* Li2UBr6 [C2/m], (010) surface, 11.7 Å film: PBEsol+U EA 4.01 eV
* ordered Ba0.8Ca0.2Te(11-20) surface [R-3m], film thickness 4.8 Å: DFT (r2SCAN) EA 1.90 eV